Simulation summary

We ran PBEsol on an ordered alloy with Ti substituting for 1 of 16 Ge atoms in Ge (Fd-3m, no. 227) (charge-neutral Ge15Ti cell with F-43m symmetry, sheared on the (111) plane in the [11-2] direction, remaining stresses relaxed to zero) and found that its true shear stress at a shear strain of 1.4% is 0.39 GPa, its true shear stress at a shear strain of 3.5% is 0.94 GPa, its true shear stress at a shear strain of 7% is 1.80 GPa, its true shear stress at a shear strain of 8.8% is 2.18 GPa, its true shear stress at a shear strain of 10.5% is 2.51 GPa and its true shear stress at a shear strain of 11.4% is 2.62 GPa.